Relaxed structures from a DFT study of interstitial S at the perfect 60° dislocation in Si (Fd-3m)

They can include metastable forms and reference structures, such as a clean host or a free molecule. Learned potentials proposed many of the starting structures, and made any amorphous part.

The defect in the dipole's cell (SSi576), relaxed in r2SCAN:
577
Lattice="18.2425 -18.9558 -1.0481 21.6862 18.9558 0.6063 0 0 15.3992" pbc="T T T"
Si 23.806 -0.4 -0.184
Si 25.947 0.446 -0.19
Si 17.609 -2.76 -0.063
Si 19.832 -16.201 0.008
Si 22.114 -15.407 0.021
Si 20.031 -6.723 0.049
Si 22.238 -5.928 0.046
Si 15.464 -3.597 0.006
Si 22.054 -3.563 -0.038
Si 24.248 -2.744 -0.022
Si 15.543 -15.388 0.065
Si 15.659 -13.049 0.135
Si 22.268 -13.042 0.07
Si 24.538 -12.284 0.11
Si 17.858 -12.234 0.087
Si 17.889 -9.881 0.106
Si 24.567 -9.897 0.107
Si 20.096 -9.083 0.081
Si 13.493 -6.834 0.144
Si 26.774 -6.696 0.116
Si 15.632 -5.95 0.086
Si 28.536 -3.517 0.087
Si 11.296 -3.181 0.141
S 30.074 -2.024 0.099
Si 13.535 -9.152 0.174
Si 26.816 -9.105 0.164
Si 29.028 -5.858 0.173
Si 11.336 -9.882 0.342
Si 10.894 -0.932 0.33
Si 32.134 -2.487 0.365
Si 9.125 -6.143 0.481
Si 38.822 -0.422 0.512
Si 32.481 -0.156 0.451
Si 34.69 0.515 0.515
Si 6.912 -6.786 0.603
Si 9.142 -3.857 0.586
Si 35.024 2.822 0.731
Si 4.999 -2.746 0.754
Si 30.789 3.842 0.901
Si 33.022 6.769 0.88
Si 5.444 -0.411 0.967
Si 7.716 0.312 1.036
Si 1.167 0.412 0.973
Si 30.807 6.126 1.003
Si 29.07 0.884 1.149
Si 8.405 2.622 1.132
Si 28.595 9.864 1.14
Si 28.641 3.132 1.345
Si 10.843 3.294 1.341
Si 10.842 5.748 1.295
Si 26.44 6.809 1.336
Si 13.088 9.066 1.313
Si 26.398 9.129 1.307
Si 24.307 13.065 1.348
Si 17.676 5.914 1.433
Si 24.295 5.933 1.397
Si 13.094 6.639 1.359
Si 19.888 6.709 1.432
Si 19.838 9.072 1.401
Si 15.347 9.861 1.375
Si 22.05 9.875 1.376
Si 22.101 12.234 1.395
Si 15.406 12.254 1.374
Si 17.68 13.021 1.413
Si 24.47 15.417 1.417
Si 15.62 2.728 1.495
Si 22.305 2.748 1.543
Si 17.828 3.548 1.515
Si 24.457 3.58 1.477
Si 17.879 15.388 1.465
Si 20.155 16.19 1.476
Si 13.97 -0.455 1.675
Si 20.524 -0.411 1.727
Si 27.176 -0.306 1.745
Si 16.108 0.39 1.663
Si 22.701 0.406 1.734
Si 18.775 -15.397 1.949
Si 18.729 -3.569 1.881
Si 14.367 -2.806 1.926
Si 20.906 -2.761 1.871
Si 16.544 -16.228 1.974
Si 18.931 -13.038 2.004
Si 21.167 -12.242 1.998
Si 21.205 -9.877 2.007
Si 16.79 -9.096 2.037
Si 23.439 -9.093 2.023
Si 16.726 -6.744 2.013
Si 23.385 -6.717 1.986
Si 18.908 -5.928 1.968
Si 25.609 -5.9 2.028
Si 12.359 -3.91 2.045
Si 25.384 -3.523 1.984
Si 27.577 -2.662 2.042
Si 14.58 -12.256 2.069
Si 14.608 -9.922 2.096
Si 27.967 -9.919 2.109
Si 30.221 -6.611 2.137
Si 12.43 -6.191 2.122
Si 32.53 -5.874 2.238
Si 31.221 0.717 2.245
Si 10.233 -9.164 2.305
Si 10.226 -6.864 2.365
Si 32.779 -3.495 2.364
Si 35.091 -2.753 2.38
Si 8.125 -2.951 2.546
Si 35.561 -0.409 2.452
Si 37.819 0.387 2.467
Si 5.865 -5.965 2.551
Si 5.942 -3.639 2.647
Si 33.971 3.629 2.675
Si 10.847 -0.899 2.774
Si 31.766 2.944 2.762
Si 34.059 5.955 2.778
Si 2.207 -0.398 2.899
Si 4.492 0.405 2.937
Si 8.57 -0.669 2.957
Si 4.961 2.743 2.995
Si 29.714 6.825 2.977
Si 29.695 9.128 3.037
Si 7.305 3.465 3.06
Si 7.42 5.856 3.093
Si 27.55 6.04 3.244
Si 9.708 6.602 3.196
Si 11.961 9.908 3.218
Si 25.31 9.93 3.226
Si 12.149 2.628 3.321
Si 14.286 5.881 3.305
Si 16.521 6.693 3.345
Si 23.191 6.725 3.32
Si 16.484 9.072 3.31
Si 23.138 9.079 3.295
Si 18.724 9.859 3.326
Si 18.783 12.227 3.338
Si 25.346 12.257 3.259
Si 21.024 13.028 3.332
Si 25.556 2.79 3.419
Si 14.394 3.498 3.383
Si 21.172 3.558 3.448
Si 27.646 3.714 3.37
Si 21.006 5.916 3.364
Si 21.215 15.388 3.393
Si 23.453 16.219 3.373
Si 12.685 0.308 3.502
Si 18.988 2.75 3.462
Si 17.212 -0.421 3.631
Si 19.375 0.403 3.624
Si 23.909 -0.389 3.683
Si 26.085 0.478 3.675
Si 22.041 -3.56 3.834
Si 17.617 -2.765 3.797
Si 19.837 -16.194 3.864
Si 15.477 -15.428 3.903
Si 22.116 -15.394 3.873
Si 22.274 -13.029 3.921
Si 17.84 -12.252 3.937
Si 20.09 -9.089 3.931
Si 20.03 -6.725 3.898
Si 15.631 -5.955 3.942
Si 22.238 -5.926 3.9
Si 15.473 -3.601 3.853
Si 29.052 -3.323 3.943
Si 11.218 -3 3.853
Si 24.232 -2.742 3.873
Si 15.631 -13.075 3.974
Si 24.545 -12.267 3.959
Si 17.88 -9.892 3.956
Si 24.585 -9.876 3.956
Si 26.84 -9.076 4.014
Si 13.505 -6.873 4.05
Si 26.82 -6.653 3.967
Si 29.072 -5.764 4.029
Si 13.539 -9.182 4.055
Si 11.333 -9.903 4.199
Si 31.507 -2.622 4.174
Si 32.083 -0.29 4.198
Si 9.134 -6.098 4.317
Si 34.428 0.418 4.326
Si 6.922 -6.76 4.444
Si 9.135 -3.799 4.408
Si 38.842 -0.426 4.378
Si 5.025 -2.748 4.621
Si 34.935 2.743 4.564
Si 33.014 6.746 4.739
Si 1.161 0.42 4.824
Si 30.807 3.784 4.77
Si 5.547 -0.423 4.859
Si 30.801 6.082 4.863
Si 7.888 0.29 4.975
Si 8.438 2.627 4.993
Si 28.598 9.888 4.984
Si 10.848 5.752 5.149
Si 26.426 6.851 5.132
Si 26.394 9.162 5.128
Si 10.858 3.302 5.2
Si 24.297 5.937 5.24
Si 13.098 6.641 5.21
Si 13.088 9.066 5.164
Si 15.346 9.863 5.226
Si 22.051 9.874 5.228
Si 22.103 12.235 5.249
Si 15.395 12.256 5.224
Si 24.313 13.06 5.211
Si 15.608 2.729 5.342
Si 28.721 2.978 5.324
Si 24.447 3.582 5.33
Si 17.672 5.911 5.285
Si 19.886 6.706 5.285
Si 19.838 9.071 5.254
Si 17.676 13.019 5.264
Si 17.899 15.383 5.341
Si 24.486 15.415 5.283
Si 20.166 16.187 5.339
Si 22.297 2.755 5.387
Si 17.823 3.543 5.366
Si 13.836 -0.5 5.497
Si 16.001 0.38 5.497
Si 20.539 -0.411 5.559
Si 22.704 0.412 5.552
Si 18.727 -3.573 5.741
Si 20.9 -2.761 5.733
Si 27.243 -0.32 5.674
Si 16.515 -16.23 5.813
Si 18.758 -15.401 5.795
Si 21.165 -12.241 5.848
Si 23.402 -6.706 5.835
Si 18.914 -5.931 5.82
Si 12.282 -3.74 5.807
Si 25.52 -3.508 5.79
Si 14.364 -2.809 5.762
Si 27.778 -2.64 5.841
Si 18.926 -13.041 5.853
Si 14.592 -12.276 5.924
Si 21.21 -9.873 5.856
Si 16.792 -9.097 5.888
Si 23.448 -9.085 5.872
Si 16.733 -6.743 5.863
Si 12.38 -6.065 5.938
Si 25.636 -5.89 5.873
Si 14.623 -9.951 5.956
Si 27.971 -9.912 5.959
Si 30.223 -6.608 5.981
Si 10.235 -9.145 6.146
Si 32.515 -5.863 6.086
Si 32.636 -3.47 6.118
Si 10.216 -6.843 6.205
Si 34.997 -2.75 6.186
Si 35.478 -0.414 6.249
Si 31.378 0.654 6.219
Si 37.767 0.388 6.287
Si 5.884 -5.961 6.406
Si 8.192 -2.95 6.417
Si 29.096 0.875 6.403
Si 5.992 -3.631 6.509
Si 34.002 3.624 6.537
Si 31.815 2.936 6.636
Si 34.071 5.95 6.632
Si 2.191 -0.395 6.733
Si 4.455 0.418 6.748
Si 4.962 2.749 6.837
Si 29.707 6.845 6.816
Si 8.777 -0.727 6.913
Si 7.306 3.482 6.901
Si 7.421 5.869 6.938
Si 29.698 9.145 6.877
Si 9.709 6.61 7.045
Si 27.577 3.885 7.135
Si 27.503 6.167 7.06
Si 23.145 9.078 7.145
Si 11.96 9.912 7.068
Si 25.328 9.905 7.086
Si 25.367 12.242 7.114
Si 12.151 2.597 7.18
Si 14.391 3.488 7.237
Si 14.282 5.873 7.157
Si 21.014 5.915 7.214
Si 16.516 6.69 7.196
Si 23.201 6.725 7.17
Si 16.48 9.071 7.16
Si 18.72 9.857 7.177
Si 18.774 12.225 7.189
Si 21.016 13.024 7.183
Si 23.443 16.223 7.22
Si 18.99 2.75 7.312
Si 25.562 2.79 7.256
Si 21.176 3.556 7.301
Si 21.212 15.383 7.25
Si 17.208 -0.416 7.444
Si 12.75 0.283 7.426
Si 23.816 -0.4 7.516
Si 19.384 0.403 7.452
Si 25.96 0.439 7.507
Si 17.592 -2.76 7.637
Si 19.831 -16.199 7.708
Si 22.115 -15.401 7.721
Si 20.036 -6.724 7.749
Si 22.246 -5.925 7.746
Si 15.451 -3.598 7.706
Si 22.087 -3.56 7.662
Si 24.299 -2.739 7.68
Si 15.486 -15.432 7.766
Si 15.635 -13.081 7.834
Si 22.275 -13.033 7.77
Si 17.841 -12.251 7.787
Si 24.548 -12.269 7.81
Si 17.883 -9.892 7.805
Si 24.59 -9.874 7.806
Si 20.093 -9.087 7.78
Si 13.49 -6.835 7.843
Si 26.834 -6.645 7.818
Si 15.628 -5.951 7.785
Si 29.087 -3.301 7.836
Si 11.296 -3.18 7.841
Si 13.533 -9.153 7.874
Si 26.845 -9.071 7.865
Si 29.089 -5.754 7.883
Si 11.335 -9.883 8.042
Si 10.895 -0.932 8.031
Si 31.54 -2.63 8.056
Si 32.235 -0.321 8.145
Si 9.125 -6.142 8.181
Si 38.81 -0.423 8.211
Si 34.513 0.399 8.216
Si 6.912 -6.786 8.302
Si 9.143 -3.856 8.286
Si 34.952 2.735 8.429
Si 5.01 -2.747 8.452
Si 30.796 3.838 8.598
Si 33.022 6.768 8.579
Si 5.452 -0.411 8.666
Si 7.722 0.312 8.735
Si 1.161 0.413 8.672
Si 30.808 6.124 8.701
Si 8.408 2.622 8.832
Si 28.595 9.864 8.84
Si 29.05 0.906 8.853
Si 28.642 3.155 9.041
Si 10.845 3.294 9.041
Si 10.842 5.748 8.995
Si 26.439 6.81 9.039
Si 13.086 9.066 9.012
Si 26.398 9.129 9.008
Si 24.31 13.062 9.047
Si 17.676 5.913 9.132
Si 24.297 5.93 9.096
Si 13.094 6.639 9.058
Si 19.888 6.708 9.131
Si 19.839 9.07 9.1
Si 15.342 9.869 9.073
Si 22.051 9.872 9.075
Si 22.104 12.23 9.093
Si 15.388 12.265 9.072
Si 17.666 13.025 9.112
Si 24.485 15.413 9.114
Si 15.618 2.728 9.194
Si 22.306 2.749 9.241
Si 17.826 3.549 9.214
Si 24.46 3.577 9.177
Si 17.836 15.394 9.163
Si 20.13 16.19 9.174
Si 13.97 -0.454 9.374
Si 20.525 -0.41 9.422
Si 16.107 0.391 9.362
Si 22.703 0.407 9.43
Si 20.896 -2.762 9.548
Si 27.181 -0.294 9.459
Si 18.764 -15.398 9.644
Si 18.721 -3.571 9.568
Si 25.523 -3.498 9.638
Si 14.361 -2.806 9.627
Si 16.528 -16.235 9.668
Si 18.929 -13.038 9.7
Si 21.167 -12.238 9.695
Si 21.213 -9.871 9.704
Si 16.787 -9.1 9.735
Si 23.45 -9.081 9.72
Si 16.723 -6.747 9.709
Si 23.406 -6.702 9.682
Si 18.904 -5.93 9.663
Si 25.64 -5.882 9.718
Si 12.355 -3.91 9.746
Si 27.774 -2.609 9.704
Si 14.573 -12.263 9.767
Si 14.604 -9.927 9.794
Si 27.971 -9.918 9.809
Si 30.225 -6.616 9.833
Si 12.429 -6.191 9.821
Si 32.516 -5.872 9.948
Si 10.231 -9.164 10.004
Si 32.633 -3.484 10.004
Si 31.177 0.708 9.974
Si 10.224 -6.864 10.066
Si 34.998 -2.756 10.052
Si 35.515 -0.426 10.137
Si 8.129 -2.951 10.247
Si 37.786 0.383 10.152
Si 5.866 -5.966 10.251
Si 5.946 -3.64 10.348
Si 33.958 3.614 10.372
Si 10.848 -0.899 10.475
Si 31.753 2.936 10.467
Si 34.054 5.944 10.475
Si 2.214 -0.399 10.59
Si 4.496 0.406 10.632
Si 8.573 -0.67 10.657
Si 4.964 2.744 10.691
Si 29.713 6.825 10.676
Si 29.694 9.128 10.736
Si 7.307 3.467 10.758
Si 7.422 5.858 10.791
Si 27.551 6.037 10.945
Si 9.709 6.602 10.895
Si 11.96 9.906 10.919
Si 25.311 9.929 10.927
Si 12.149 2.628 11.021
Si 14.286 5.88 11.004
Si 16.521 6.693 11.043
Si 23.191 6.723 11.019
Si 16.483 9.073 11.005
Si 23.138 9.077 10.994
Si 18.724 9.858 11.023
Si 18.78 12.226 11.03
Si 25.348 12.255 10.959
Si 21.023 13.025 11.026
Si 25.558 2.789 11.121
Si 14.395 3.497 11.083
Si 21.172 3.557 11.147
Si 27.65 3.71 11.077
Si 21.006 5.915 11.063
Si 21.225 15.385 11.072
Si 23.462 16.218 11.061
Si 12.687 0.309 11.203
Si 18.988 2.75 11.16
Si 17.212 -0.422 11.328
Si 19.375 0.403 11.32
Si 23.907 -0.387 11.377
Si 26.085 0.478 11.391
Si 15.474 -3.601 11.549
Si 22.038 -3.563 11.486
Si 17.617 -2.766 11.49
Si 24.229 -2.745 11.487
Si 19.838 -16.194 11.554
Si 15.474 -15.429 11.601
Si 22.116 -15.394 11.567
Si 22.274 -13.029 11.617
Si 17.839 -12.253 11.633
Si 20.089 -9.09 11.626
Si 20.029 -6.726 11.591
Si 15.63 -5.956 11.64
Si 22.236 -5.928 11.587
Si 11.218 -3 11.557
Si 15.63 -13.076 11.671
Si 24.546 -12.267 11.656
Si 17.88 -9.893 11.652
Si 24.585 -9.876 11.654
Si 26.84 -9.077 11.713
Si 13.505 -6.874 11.748
Si 26.821 -6.654 11.666
Si 29.074 -5.766 11.726
Si 29.051 -3.323 11.706
Si 13.538 -9.183 11.752
Si 11.332 -9.904 11.896
Si 31.513 -2.627 11.932
Si 32.078 -0.293 11.923
Si 9.134 -6.097 12.018
Si 34.426 0.415 12.029
Si 6.922 -6.76 12.145
Si 9.135 -3.799 12.112
Si 38.845 -0.428 12.051
Si 5.025 -2.748 12.319
Si 34.931 2.741 12.263
Si 33.011 6.744 12.435
Si 1.164 0.42 12.508
Si 30.8 3.784 12.475
Si 5.547 -0.424 12.556
Si 30.798 6.082 12.562
Si 7.888 0.29 12.674
Si 8.438 2.627 12.692
Si 28.598 9.888 12.684
Si 10.848 5.751 12.849
Si 26.427 6.848 12.835
Si 26.395 9.16 12.829
Si 10.858 3.301 12.899
Si 24.296 5.939 12.94
Si 13.098 6.639 12.909
Si 13.089 9.063 12.862
Si 15.348 9.86 12.922
Si 22.051 9.874 12.926
Si 22.103 12.235 12.944
Si 15.399 12.251 12.92
Si 24.313 13.061 12.908
Si 15.609 2.728 13.042
Si 28.721 2.953 13.027
Si 24.446 3.585 13.03
Si 17.673 5.91 12.983
Si 19.887 6.706 12.984
Si 19.838 9.071 12.951
Si 17.679 13.016 12.958
Si 17.91 15.38 12.978
Si 24.485 15.415 12.978
Si 20.174 16.185 13.003
Si 22.297 2.754 13.085
Si 17.824 3.542 13.065
Si 13.838 -0.501 13.197
Si 16.003 0.379 13.196
Si 22.7 0.411 13.248
Si 20.537 -0.412 13.254
Si 18.734 -3.572 13.428
Si 25.366 -3.54 13.43
Si 20.91 -2.761 13.409
Si 27.23 -0.337 13.39
Si 16.531 -16.225 13.505
Si 18.768 -15.401 13.489
Si 18.927 -13.041 13.549
Si 21.164 -12.246 13.545
Si 23.377 -6.725 13.529
Si 18.916 -5.93 13.515
Si 12.287 -3.741 13.508
Si 14.37 -2.81 13.463
Si 27.557 -2.704 13.469
Si 14.597 -12.27 13.622
Si 21.201 -9.881 13.553
Si 16.796 -9.094 13.586
Si 23.435 -9.1 13.569
Si 16.735 -6.741 13.56
Si 12.382 -6.065 13.637
Si 25.601 -5.913 13.558
Si 14.625 -9.946 13.653
Si 27.97 -9.913 13.658
Si 30.23 -6.609 13.671
Si 10.236 -9.147 13.845
Si 32.54 -5.872 13.794
Si 32.805 -3.494 13.765
Si 10.217 -6.844 13.905
Si 35.111 -2.753 13.854
Si 35.531 -0.403 13.932
Si 31.409 0.669 13.943
Si 37.804 0.39 13.972
Si 5.883 -5.96 14.106
Si 8.188 -2.95 14.119
Si 29.114 0.85 14.105
Si 5.987 -3.63 14.211
Si 34.011 3.638 14.235
Si 31.822 2.954 14.341
Si 34.075 5.96 14.328
Si 2.186 -0.394 14.425
Si 4.452 0.417 14.444
Si 4.96 2.748 14.534
Si 29.706 6.845 14.516
Si 8.774 -0.727 14.614
Si 7.305 3.481 14.598
Si 7.419 5.867 14.636
Si 29.698 9.145 14.577
Si 9.709 6.609 14.744
Si 27.582 3.873 14.838
Si 27.504 6.158 14.76
Si 23.143 9.081 14.845
Si 11.965 9.91 14.766
Si 25.328 9.906 14.786
Si 25.365 12.243 14.814
Si 12.151 2.596 14.88
Si 14.391 3.487 14.937
Si 14.282 5.873 14.857
Si 21.014 5.915 14.914
Si 16.517 6.688 14.895
Si 23.2 6.727 14.87
Si 16.482 9.068 14.857
Si 18.721 9.857 14.875
Si 18.779 12.224 14.883
Si 21.019 13.025 14.879
Si 21.206 15.385 14.933
Si 23.438 16.224 14.911
Si 18.992 2.749 15.011
Si 25.558 2.794 14.956
Si 21.177 3.555 15.001
Si 17.211 -0.417 15.144
Si 12.75 0.282 15.125
Si 19.386 0.401 15.152
